{"compound": "Hf4Ti2SiGeO16", "space_group": "Pmmm", "method": "DFT (PBE)", "mean electron mass [electron masses]": 1.13}
{"compound": "(110)-oriented HfZrO4 surface", "space_group": "I4_1/a, #88", "system": "t_film = 5.4 Å", "method": "DFT (PBEsol)", "surface energy [J/m²]": 1.8}
{"compound": "Cs2O", "space_group": "R-3m, #166", "measured": "formation enthalpy = -82.7 kcal/mol (298 K)", "method": "DFT (PBE)", "energy of formation [eV per atom]": -1.0}
{"compound": "Co2InSb", "space_group": "P2_1, #4", "method": "PET-OMat-S (machine-learned potential)", "volume [Å³ per atom]": 16}
{"compound": "(100)-oriented Ga2AlAsSb2 surface", "space_group": "Imm2, #44", "system": "t_film = 8.6 Å", "method": "PBE+D3(BJ)", "remark": "doubtful: it includes the strain energy of another functional's geometry", "surface energy [J/m²]": 0.7}
{"compound": "(110)-oriented LaSO surface", "space_group": "Cmce, #64", "system": "t_film = 8.0 Å", "method": "DFT (r2SCAN)", "mean distance to the nearest neighbour [Å]": 2.197, "distance between the film's outermost nuclei [Å]": 7.217, "shortest distance between two atoms [Å]": 2.088}
{"compound": "HfZr3O8", "space_group": "P1", "method": "DFT (r2SCAN)", "remark": "doubtful", "hole mass (harmonic mean over directions) [m_e]": 2.646}
{"compound": "AuSb2", "space_group": "Pa-3, #205", "system": "neutral Sb_Au, 24-atom simulation cell, Au-rich chemical potentials", "method": "DFT (r2SCAN)", "remark": "doubtful: it includes the strain energy of another functional's geometry", "defect formation energy [eV]": 0.9}
{"compound": "CuO", "space_group": "P42/mmc", "system": "(101) surface, 7.7 Å film", "method": "DFT (PBE)", "mean distance to the nearest neighbour [Å]": 1.877, "distance between the film's outermost nuclei [Å]": 6.164, "shortest distance between two atoms [Å]": 1.838}
{"compound": "rucklidgeite (PbBi2Te4)", "space_group": "R-3m, #166", "system": "isolated sheet, 2 layers thick", "method": "hybrid DFT (HSE06)", "calculated smallest direct gap [eV]": 1.080}
{"compound": "W2GeSi3", "space_group": "P2/m", "system": "neutral Si-on-Ge antisite, 24-atom cell, from the pure elements", "method": "DFT (r2SCAN)", "defect formation energy [eV]": -0.7}
{"compound": "Pb3GeSSeTe2", "space_group": "Pmm2, #25", "method": "DFT (PBE)", "volume [Å³ per atom]": 30}